First-principles data

formula & space group & theory & average interband contribution to Im(ε) in the 800–2500 nm range \\
\hline
Ga3Hf2Zn3 & No. 47 & r2SCAN meta-GGA & 10 \\
ordered Ba0.4Ca0.6AlSi & No. 187 & r2SCAN meta-GGA & 13 \\
Y8GeSi3Se4 & R-3m & r2SCAN meta-GGA & 13 \\
Pd12TaZn3 & No. 123 & r2SCAN meta-GGA & 46 \\